Computed values

Mg2CuGaSe4 (Fmm2) by DFT-HSE06 -> unit cell dimension a 8.211 Å, b 8.213 Å, unit-cell parameter c 11.49 Å, mass per unit volume 4.265 g/cm^3, mean nearest-neighbour distance 2.467 Å
Ni₈CuAu₃ (P-6m2), external pressure of 6 GPa by DFT-PBEsol -> volume change -2.860 %
2H-TaS₂, +0.5% equibiaxial strain in (0001) by r²SCAN+D3(BJ) -> unit cell dimension a 3.335 Å, unit-cell parameter c 12.08 Å, mass per unit volume 6.991 g/cm^3, mean nearest-neighbour distance 2.470 Å, distance from sulfur to the closest atom in its first coordination shell 2.470 Å, longest center-to-vertex distance in the S coordination polyhedron 2.470 Å; vs expt.: unstrained TaS2 (2H (C27), P63/mmc): a = 3.316 Å; unstrained TaS2 (hexagonal, P63/mmc): density = 6.86 g/cm³
RbLiSiF₆ (P312) by DFT-PBEsol (remark: doubtful) -> orientationally averaged effective hole mass (harmonic average) 7.948 m₀
SnHgS2 (P3m1), at 2 GPa by HSE06@PBE -> calculated Eg^dir 1.552 eV
ordered Ge₁.₂₅Si₁.₇₅C (Pm) by rev-vdW-DF2 -> electronic DOS in a window of about ±0.4 eV centered on the Fermi energy 0.082 states/eV per atom
SnS₂ (R-3m) by rev-vdW-DF2 -> volume per atom 23.5 A^3/atom
PbHg2S2Se (Cmc21) by DFT-PBEsol -> orientationally averaged effective hole mass (harmonic average) 1.271 m₀